First-principles data

According to HSE06 (partly with r2SCAN force constants) + T-matrix and Boltzmann transport, an interstitial C atom in cubic gallium(III) phosphide (defect charge +1, spin moment 1 μ$_B$, 1×10²⁰ defects per cm³, phonon-electron scattering not included) (remark: the same calculation in r2SCAN missed its lab check on dopants that give free carriers; the defect's scattering is probably a little low; leaves out scattering by the defect's spin or reorientation; from a small supercell, whose images affect the defect strongly) has a lattice thermal conductivity at 200 K of 54.4 W/(m K), a lattice thermal conductivity at 400 K of 30.4 W/(m K) and a lattice thermal conductivity at 600 K of 22.0 W/(m K).

At the RPBE//r2SCAN+rVV10 level, the etch step (*N)3SiF + Cl(g) → (*N)2SiClF + *N• (Cl• breaking the Si-N back bond, from the Si side) on amorphous Si$_3$N$_4$ with 4.3 × 10¹⁴ F/cm² and 4.3 × 10¹⁴ NH/cm² (initial bond lengths at the reacting Si: Si–F 1.58, Si–N 1.73, 1.77 and 1.80 Å, cleaved bond 1.80 Å, 1.16 nm² supercell) (remark: r2SCAN+rVV10 missed its lab check on barriers; a barrierless path may exist; a lower path may exist; for an etchant aimed at that atom, though a free one may go elsewhere; its edge-sharing tetrahedra may be unusually reactive; one patch of a glass that a learned potential made; one site of one small amorphous model; semilocal DFT tends to lower or remove radicals' barriers; the surface is metastable, as it has a lower form; without the halogen atom's spin-orbit coupling) shows a transition-state energy (relative to the separated reactants) of 0.19 eV.